Formula	Space group	Case	Theory	Result	experimental value
Sr3(BO3)P	P63/mmc	temperature: 300, mass of: Sr, mass: 40.1	Boltzmann equation in r2SCAN, with Sr's mass set to 40.1	share of the lattice thermal conductivity that is tunnelling between modes at 300 K by the Boltzmann equation in r2SCAN, with one element's mass changed 5.91 %; share of the heat-carrying phonons' scattering that is by four-phonon collisions at 300 K by the Boltzmann equation in r2SCAN, with one element's mass changed 12.6 %; free path beyond which half of the heat is carried at 300 K by the Boltzmann equation in r2SCAN, with one element's mass changed 13.5 nm; lattice thermal conductivity along a at 300 K by the Boltzmann equation in r2SCAN, with one element's mass changed 4.47 W/(m K); lattice thermal conductivity along b at 300 K by the Boltzmann equation in r2SCAN, with one element's mass changed 4.47 W/(m K); lattice thermal conductivity along c at 300 K by the Boltzmann equation in r2SCAN, with one element's mass changed 3.77 W/(m K)	-
ruarsite (RuAsS)	-	-	HSE06+D3	volume 15.4 Å³ per atom	-
1T-WS2	P-3m1	(0001) surface	r2SCAN+rVV10	work function 5.07 eV	WS2 (phase not stated): work function = 4.54 eV (effective work function of 2D material layer, surface not stated clean, KPFM)
Mg2GeSiN4	Pc, No. 7	-	HSE06	calculated least direct gap 5.09 eV	-
MnVO4	Cmcm, No. 63	temperature: 300	r2SCAN+U	share of the heat-carrying phonons' scattering that is by four-phonon collisions at 300 K by the Boltzmann equation in r2SCAN+U 4.7 %; free path beyond which half of the heat is carried at 300 K by the Boltzmann equation in r2SCAN+U 19.3 nm; rise in the lattice thermal conductivity in r2SCAN+U at 300 K with one isotope of each element 0.11 %	-
BaPd4Sn2	I4/mcm	(101) surface	r2SCAN	surface energy 0.97 J/m²	-
La3BiO7	Cmcm, No. 63	-	perturbation theory (r2SCAN)	electronic permittivity, as AMSET was given it 4.6	-
CsSmO2	P63/mmc	-	r2SCAN	density 6.68 g/cm³; energy above competing phases -59 meV/atom	-